{"compound": "CaF2", "space_group": "Fm-3m", "system": "Ti migration by the interstitial mechanism, path: the lowest for long-range travel, charge +2", "method": "r2SCAN", "remark": "the supercell may bias an open shell's anisotropy; not checked against measurements", "rate of change of the diffusion barrier with equibiaxial tensile strain in the (001) plane, lowest value over orientations [meV/%]": -139, "biaxial strain sensitivity of the activation energy for migration, (001) plane, tension positive, signed maximum over orientations [meV/%]": -52, "lowest (signed) strain coefficient of the migration energy among orientations, under uniaxial tension along [110] [meV/%]": -104, "max. dE_m/dε over orientations (uniaxial stress ∥ [110], tensile ε > 0) [meV/%]": 59}